When tetragonal Zr2PdSb3 [P-4m2, No. 115] is calculated with PBEsol+DMFT, the largest lasting moment of a d shell in the paramagnet is 0.018 μB, the largest instantaneous moment of a d shell is 0.752 μB and the mass enhancement of the quasiparticles is 1.007.

When monoclinic BaCaNi [P21/m, No. 11] (-1% uniaxial strain along [100]) is calculated with PBEsol+DMFT, the largest lasting moment of a d shell in the paramagnet is 0.080 μB, the largest instantaneous moment of a d shell is 0.882 μB and the mass enhancement of the quasiparticles is 1.139.

When tetragonal Nb2Ni2GeSi [P4mm, No. 99] is calculated with PBEsol+DMFT, the largest lasting moment of a d shell in the paramagnet is 0.115 μB, the largest instantaneous moment of a d shell is 1.729 μB and the mass enhancement of the quasiparticles is 1.256.

When tetragonal TiNbMoAl5 [P4/mmm, No. 123] is calculated with PBEsol+DMFT, the largest lasting moment of a d shell in the paramagnet is 0.193 μB, the largest instantaneous moment of a d shell is 1.728 μB and the mass enhancement of the quasiparticles is 1.134.

We ran PBEsol+DMFT on trigonal ZrTiSnSe6 [P3m1, No. 156] (+1.5% uniaxial strain along [0001]) and found that its largest lasting moment of a d shell in the paramagnet is 0.038 μB and its largest instantaneous moment of a d shell is 1.438 μB.

We ran PBEsol+DMFT on cubic SrAgRhH6 [F-43m, No. 216] and found that its largest lasting moment of a d shell in the paramagnet is 0.000 μB and its largest instantaneous moment of a d shell is 1.065 μB.

When orthorhombic NiSnIn [Imma, No. 74] is calculated with PBEsol+DMFT, the largest lasting moment of a d shell in the paramagnet is 0.048 μB, the largest instantaneous moment of a d shell is 0.938 μB and the mass enhancement of the quasiparticles is 1.147.

When monoclinic VZrS3Se [Cm, No. 8] is calculated with PBEsol+DMFT, the largest lasting moment of a d shell in the paramagnet is 0.946 μB, the largest instantaneous moment of a d shell is 1.934 μB and the mass enhancement of the quasiparticles is 1.780.

When orthorhombic CrB4 [Immm, No. 71] (-0.8% biaxial strain in the (001) plane) is calculated with PBEsol+DMFT, the largest lasting moment of a d shell in the paramagnet is 0.000 μB, the largest instantaneous moment of a d shell is 1.773 μB and the mass enhancement of the quasiparticles is 1.106.

When tetragonal VWAl [I4mm, No. 107] is calculated with PBEsol+DMFT, the largest lasting moment of a d shell in the paramagnet is 0.172 μB, the largest instantaneous moment of a d shell is 1.801 μB and the mass enhancement of the quasiparticles is 1.161.

When cubic Fe [Fm-3m, No. 225] is calculated with PBEsol+DMFT, the largest lasting moment of a d shell in the paramagnet is 0.616 μB, the largest instantaneous moment of a d shell is 1.918 μB and the mass enhancement of the quasiparticles is 1.896.

We ran PBEsol+DMFT on PdPtCl6 [R-3] and found that its largest lasting moment of a d shell in the paramagnet is 1.090 μB and its largest instantaneous moment of a d shell is 1.349 μB.

When tetragonal Pd5Ag [P4/mmm, No. 123] is calculated with PBEsol+DMFT, the largest lasting moment of a d shell in the paramagnet is 0.164 μB, the largest instantaneous moment of a d shell is 0.744 μB and the mass enhancement of the quasiparticles is 1.266.

When orthorhombic Hf2SnNbO8 [Cmm2, No. 35] is calculated with PBEsol+DMFT, the largest lasting moment of a d shell in the paramagnet is 0.761 μB and the largest instantaneous moment of a d shell is 1.471 μB.

When tetragonal VMn2Al [I4/mmm, No. 139] is calculated with PBEsol+DMFT, the largest lasting moment of a d shell in the paramagnet is 1.499 μB, the largest instantaneous moment of a d shell is 2.501 μB and the mass enhancement of the quasiparticles is 2.921.

We ran PBEsol+DMFT on Fe2AlGaGe2 [P4mm] and found that its largest lasting moment of a d shell in the paramagnet is 0.263 μB, its largest instantaneous moment of a d shell is 1.679 μB and its mass enhancement of the quasiparticles is 1.353.

When Mn2GaSi [Immm] is calculated with PBEsol+DMFT, the largest lasting moment of a d shell in the paramagnet is 1.930 μB and the largest instantaneous moment of a d shell is 2.564 μB.

When tetragonal HfTiNi2Ge4 [P4mm, No. 99] is calculated with PBEsol+DMFT, the largest lasting moment of a d shell in the paramagnet is 0.152 μB, the largest instantaneous moment of a d shell is 1.624 μB and the mass enhancement of the quasiparticles is 1.224.

When orthorhombic CuCN2 [Cmcm, No. 63] (on the lattice of NiCN2) is calculated with PBEsol+DMFT, the largest lasting moment of a d shell in the paramagnet is 0.064 μB, the largest instantaneous moment of a d shell is 0.563 μB and the mass enhancement of the quasiparticles is 1.068.

We ran PBEsol+DMFT on NbZr3 [Pmm2] and found that its largest lasting moment of a d shell in the paramagnet is 0.154 μB, its largest instantaneous moment of a d shell is 1.788 μB and its mass enhancement of the quasiparticles is 1.046.

When orthorhombic Hf6Nb2CrIn3 [Cmmm, No. 65] is calculated with PBEsol+DMFT, the largest lasting moment of a d shell in the paramagnet is 0.599 μB, the largest instantaneous moment of a d shell is 2.035 μB and the mass enhancement of the quasiparticles is 1.148.

When trigonal TiSi2C3 [P3m1, No. 156] (+0.5% biaxial strain in the (10-10) plane) is calculated with PBEsol+DMFT, the largest lasting moment of a d shell in the paramagnet is 0.067 μB and the largest instantaneous moment of a d shell is 1.462 μB.

When rhombohedral NbTe2 [R3m, No. 160] is calculated with PBEsol+DMFT, the largest lasting moment of a d shell in the paramagnet is 0.303 μB, the largest instantaneous moment of a d shell is 1.760 μB and the mass enhancement of the quasiparticles is 1.200.

We ran PBEsol+DMFT on tetragonal Sc2WMo [P4mm, No. 99] and found that its largest lasting moment of a d shell in the paramagnet is 0.073 μB, its largest instantaneous moment of a d shell is 1.729 μB and its mass enhancement of the quasiparticles is 1.023.

We ran PBEsol+DMFT on FeNi2Te4 [C2/m] and found that its largest lasting moment of a d shell in the paramagnet is 0.721 μB, its largest instantaneous moment of a d shell is 1.817 μB and its mass enhancement of the quasiparticles is 1.523.

When PdNO2Br6 [Cmmm] (at 1.5 GPa) is calculated with PBEsol+DMFT, the largest lasting moment of a d shell in the paramagnet is 0.023 μB, the largest instantaneous moment of a d shell is 0.984 μB and the mass enhancement of the quasiparticles is 1.002.

When CaTiN2 [P4/nmm] (on the lattice of CaHfN2) is calculated with PBEsol+DMFT, the largest lasting moment of a d shell in the paramagnet is 0.031 μB and the largest instantaneous moment of a d shell is 1.369 μB.

When cubic Pd2AuSn [Fm-3m, No. 225] is calculated with PBEsol+DMFT, the largest lasting moment of a d shell in the paramagnet is 0.002 μB, the largest instantaneous moment of a d shell is 0.671 μB and the mass enhancement of the quasiparticles is 1.017.

When monoclinic MgCuF4 [P21/c, No. 14] is calculated with PBEsol+DMFT, the largest lasting moment of a d shell in the paramagnet is 0.969 μB and the largest instantaneous moment of a d shell is 0.986 μB.

When monoclinic H4CuO2Br2 [C2/m, No. 12] is calculated with PBEsol+DMFT (remark: not the ground state), the largest lasting moment of a d shell in the paramagnet is 0.899 μB and the largest instantaneous moment of a d shell is 0.956 μB.

When trigonal ZrNi2P2 [P-3m1, No. 164] is calculated with PBEsol+DMFT, the largest lasting moment of a d shell in the paramagnet is 0.088 μB, the largest instantaneous moment of a d shell is 1.006 μB and the mass enhancement of the quasiparticles is 1.224.

When cubic WFeCoSi [F-43m, No. 216] is calculated with PBEsol+DMFT, the largest lasting moment of a d shell in the paramagnet is 0.932 μB, the largest instantaneous moment of a d shell is 1.858 μB and the mass enhancement of the quasiparticles is 2.252.